Computed values

Within DFT (PBE), the (1 1 0) facet of NiCu3 [Pmmm, No. 47] (d_slab = 8.3 Å) is found to have an average distance from each atom to its closest neighbor of 2.499 angstrom, a film thickness (nucleus to nucleus) of 6.264 angstrom and a shortest interatomic contact of 2.460 angstrom.

The (11-20) facet of In4GaSb5 [R3m, No. 160] (d_slab = 9.1 Å) was studied in DFT (PBEsol), where its average distance from each atom to its closest neighbor equals 2.762 angstrom, its film thickness (nucleus to nucleus) equals 7.605 angstrom and its shortest interatomic contact equals 2.631 angstrom.